Crystal	Space group	System	Functional	Remark	Result
HfO2	Pca21	Sr on Hf's site next to Y on Hf's site, charge 0, spin 1/2, about C1 symmetry, nucleus: O with 2 Hf at 2.06 Å, 1 Y at 2.25 Å and 1 Sr at 2.86 Å, 2.61 Å from the atom with the most spin	DD-PBE0 on HSE06 geometries	a lower, rearranged state exists; the electron may be partly the host's own	isotropic ¹⁷O HFCC -11.6 MHz; ¹⁷O anisotropic hfi parameter (A∥ − a)/2 -10.3 MHz; e²qQ/h for ¹⁷O 0.98 MHz; integrated spin magnetization in the atom's Voronoi volume 0.059 electrons
corundum (Al2O3)	-	yttrium-zirconium pair (Y_Al–Zr_Al), charge -1, spin 1, about C1 symmetry, nucleus: O with 2 Al at 1.74 to 1.83 Å, 1 Zr at 2.10 Å and 1 Y at 2.21 Å, 2.1 Å from the atom with the most spin	r2SCAN on HSE06 geometries	in a test radical the isotropic part was over 25% off the all-electron value	isotropic ¹⁷O HFCC -0.68 MHz; ¹⁷O anisotropic hfi parameter (A∥ − a)/2 1.71 MHz
m-ZrO2	-	germanium-silicon pair (Ge_Zr–Si_Zr), charge -1, spin 1/2, about C1 symmetry, nucleus: O with 1 Ge at 1.85 Å and 2 Zr at 2.07 to 2.17 Å, 1.85 Å from the atom with the most spin	PBEsol on HSE06 geometries	this charge is never the stable one	isotropic ¹⁷O HFCC -45.9 MHz; ¹⁷O anisotropic hfi parameter (A∥ − a)/2 -13.8 MHz; e²qQ/h for ¹⁷O -3.51 MHz; integrated spin magnetization in the atom's Voronoi volume 0.086 electrons